{"formula": "alpha-Al2O3", "sg": "R-3c", "case": "Mo on Al's site, net spin 0 μB at charge +3 and 1 μB at charge +2", "xc": "HSE06 + one-dimensional multiphonon theory", "remark": "the carrier changes its orbital on the way; the repulsion is overstated; such values missed their lab check badly, and real capture can be far faster", "direct nonradiative multiphonon hole capture cross section at T = 300 K, initial charge state +2 [cm²]": 2.2e-21, "direct nonradiative multiphonon hole capture cross section at T = 150 K, initial charge state +2 [cm²]": 5.8e-23, "direct nonradiative multiphonon hole capture cross section at T = 450 K, initial charge state +2 [cm²]": 1.2e-20, "C_p (300 K, direct multiphonon capture, defect charge q = +2 before capture) [cm³/s]": 1.8e-14, "activation energy of the hole capture cross section near 300 K for charge state +2 [eV]": 0.12}
{"formula": "anatase titanium(IV) oxide", "sg": "#141", "case": "Co_{Ti} defect, net spin 3 μB at charge +2 and 2 μB at charge +1, in a metastable form at charge +2", "xc": "r2SCAN + one-dimensional multiphonon theory with HSE06 coupling", "remark": "the same atoms are lower as another defect; from an extrapolated curve; other routes probably dominate; such values missed their lab check badly, and real capture can be far faster", "direct MPE electron capture cross section at 300 K (initial charge +2) [cm²]": 6.7e-24}
{"formula": "4H-carborundum", "sg": "#186", "case": "N_{C}–V_{Si} center, on the hexagonal site of C and the quasi-cubic site of Si, net spin 2 μB at charge -1 and 1 μB at charge -2", "xc": "r2SCAN + one-dimensional multiphonon theory with HSE06 coupling", "remark": "from an extrapolated curve; such values missed their lab check badly, and real capture can be far faster", "direct MPE electron capture cross section at 300 K (initial charge -1) [cm²]": 5.5e-20}
{"formula": "cubic yttrium sesquioxide", "case": "H_{i} defect, net spin 1 μB at charge 0 and 0 μB at charge -1, in a metastable form at charge 0", "xc": "HISS + one-dimensional multiphonon theory with HSE06 coupling", "remark": "one charge is never the lowest (negative U); such values missed their lab check badly, and real capture can be far faster", "direct MPE electron capture cross section at 300 K (initial charge 0) [cm²]": 6.6e-24}
{"formula": "ordered Hf0.5Zr0.5O2", "sg": "#7", "case": "N_{O} defect, on the O site with 2 Hf + 1 Zr neighbours at a mean 2.11 Å, net spin 1 μB at charge 0 and 0 μB at charge -1, in a metastable form at charge -1", "xc": "DD-r2SCAN + one-dimensional multiphonon theory with HSE06 coupling", "remark": "one charge is never the lowest (negative U); the host also self-traps holes; from an extrapolated curve; other routes probably dominate; such values missed their lab check badly, and real capture can be far faster", "direct nonradiative multiphonon hole capture cross section at T = 300 K, initial charge state -1 [cm²]": 4.3e-18}
{"formula": "diamond cubic Si", "sg": "Fd-3m", "case": "In on Si's site next to interstitial C, net spin 1 μB at charge 0 and 0 μB at charge -1", "xc": "HISS + one-dimensional multiphonon theory with HSE06 coupling", "remark": "from an extrapolated curve; other routes probably dominate; such values missed their lab check badly, and real capture can be far faster", "direct nonradiative multiphonon hole capture cross section at T = 300 K, initial charge state -1 [cm²]": 3e-24}
{"formula": "monoclinic hafnium(IV) oxide", "case": "C_{O}–Si_{Hf} center, on the O site with 4 Hf neighbours at a mean 2.20 Å, net spin 1 μB at charge -1 and 0 μB at charge -2", "xc": "HISS + one-dimensional multiphonon theory with HSE06 coupling", "remark": "one charge is never the lowest (negative U); such values missed their lab check badly, and real capture can be far faster", "direct MPE electron capture cross section at 300 K (initial charge -1) [cm²]": 6.9e-21}
{"formula": "tetragonal germanium(IV) oxide", "case": "Ni_{Ge} defect, net spin 1 μB at charge -1 and 2 μB at charge -2", "xc": "HSE06 + one-dimensional multiphonon theory", "remark": "other routes probably dominate; depends on where the coupling is taken; such values missed their lab check badly, and real capture can be far faster", "direct MPE electron capture cross section at 300 K (initial charge -1) [cm²]": 9.2e-24, "direct MPE electron capture cross section at 150 K (initial charge -1) [cm²]": 3.8e-24, "direct MPE electron capture cross section at 450 K (initial charge -1) [cm²]": 1.4e-23, "direct multiphonon electron capture coefficient at 300 K for the defect in charge state -1 [cm³/s]": 2.1e-16, "E_a of the electron capture cross section around 300 K, defect initially in charge state -1 [eV]": 0.03}
{"formula": "alpha-quartz SiO2", "sg": "P3221", "case": "Ge on Si's site next to interstitial Na, net spin 0 μB at charge +1 and 1 μB at charge 0, in a metastable form at charge +1", "xc": "HSE06 + one-dimensional multiphonon theory", "remark": "one charge is never the lowest (negative U); one vibration describes it poorly; from an extrapolated curve; near or past the s-wave limit, so it only shows fast capture; such values missed their lab check badly, and real capture can be far faster", "direct MPE electron capture cross section at 300 K (initial charge +1) [cm²]": 4.4e-12, "direct MPE electron capture cross section at 150 K (initial charge +1) [cm²]": 8e-12, "direct MPE electron capture cross section at 450 K (initial charge +1) [cm²]": 3e-12, "direct multiphonon electron capture coefficient at 300 K for the defect in charge state +1 [cm³/s]": 7.3e-05, "E_a of the electron capture cross section around 300 K, defect initially in charge state +1 [eV]": -0.02}
{"formula": "wurtzite AlN", "sg": "P63mc", "case": "C on N's site next to a vacancy of Al, net spin 1 μB at charge +1 and 0 μB at charge 0, in a metastable form at charge +1", "xc": "r2SCAN + one-dimensional multiphonon theory with HSE06 coupling", "remark": "it has rearranged away from the named sites; one charge is never the lowest (negative U); the same atoms are lower as another defect; other routes probably dominate; such values missed their lab check badly, and real capture can be far faster", "direct MPE electron capture cross section at 300 K (initial charge +1) [cm²]": 1e-24}
{"formula": "indium gallium zinc oxide", "sg": "#10", "case": "Mg_{Zn}–N_{O} center, with its cations ordered, on the O site with 2 Ga + 2 Zn neighbours at a mean 2.03 Å, net spin 1 μB at charge +2 and 0 μB at charge +1, in a metastable form at charge +2", "xc": "HSE06 + one-dimensional multiphonon theory", "remark": "one charge is never the lowest (negative U); the pair isn't bound at some charges; other routes probably dominate; depends on where the coupling is taken; such values missed their lab check badly, and real capture can be far faster", "direct MPE electron capture cross section at 300 K (initial charge +2) [cm²]": 1.4e-15, "direct MPE electron capture cross section at 150 K (initial charge +2) [cm²]": 2.1e-15, "direct MPE electron capture cross section at 450 K (initial charge +2) [cm²]": 1.1e-15, "direct multiphonon electron capture coefficient at 300 K for the defect in charge state +2 [cm³/s]": 3.2e-08, "E_a of the electron capture cross section around 300 K, defect initially in charge state +2 [eV]": -0.01}
{"formula": "gallium mononitride", "case": "Ca_{Ga}–Mn_{Ga} center, net spin 4 μB at charge -1 and 5 μB at charge -2", "xc": "r2SCAN + one-dimensional multiphonon theory with HSE06 coupling", "remark": "the pair isn't bound at some charges; other routes probably dominate; such values missed their lab check badly, and real capture can be far faster", "direct MPE electron capture cross section at 300 K (initial charge -1) [cm²]": 1.3e-20}